First-principles data

Within HSE06, Scᵢ⁰ in BaSc₂Se₄O₁₂ (P1̄, #2) (calculated in a cell of 38 atoms) is found to have a calculated E_gap (HOMO-LUMO) of 1.331 eV, a cell spin magnetic moment of 1 Bohr magnetons and a highest spin magnetic moment among all atomic sites of 0.180 Bohr magnetons.

Within HSE06, a neutral Cl vacancy in Rb2PdF3Cl (Amm2) (28-atom cell) is found to have a calculated E_gap (HOMO-LUMO) of 2.712 eV, a cell spin magnetic moment of 1 Bohr magnetons and a highest spin magnetic moment among all atomic sites of 0.691 Bohr magnetons.

Ta_Zn in Cu₂ZnGeTe₄ (I4̄, #82) (substituted fraction x = 1/4) was studied in mBEEF, where its calculated E_gap (HOMO-LUMO) equals 0.000 eV.

Within HSE06, Sn_Bi in In₄BiTe₂ (I4₁/amd, #141) (substituted fraction x = 1/4) is found to have a calculated E_gap (HOMO-LUMO) of 0.000 eV.